formula & space group & system & functional & remark & calculated bandgap energy [eV] \\
\hline
AlGaSe$_{3}$ & Cmc2$_{1}$ & - & HISS+SOC & - & 3.0 \\
GeHfNi & F-43m & (110) slab, 10.2 Å slab & HSE03 & - & 0.0 \\
Al$_{4}$Ga$_{5}$InP$_{6}$Sb$_{4}$ & Cm & - & r2SCAN & doubtful: the gap is so narrow that the bands may be crossed or inverted & 0.0 \\
Hf$_{5}$MoN$_{6}$ & P-62m & (10-10) slab, 13.8 Å slab & HLE17 & - & 0.0 \\